PBEsol+DMFT predicts that TiCoCuAl [Pmm2, no. 25] has a largest screened d-shell local moment in the paramagnetic phase of 0.203 μ_B, a largest instantaneous d-shell magnetic moment of 1.658 μ_B and a QP mass enhancement of 1.309.